Formula	Symmetry	Case	Method	Directionally averaged hole effective mass (harmonic mean) [mₑ]	Strain energy [meV/atom]	Direction-averaged in-plane stress σ<sub>ip</sub> (positive for tension) [GPa]
In2AlGaN4	Cm	+1% biaxial strain in the (100) plane	MS2	0.270	2.435	3.198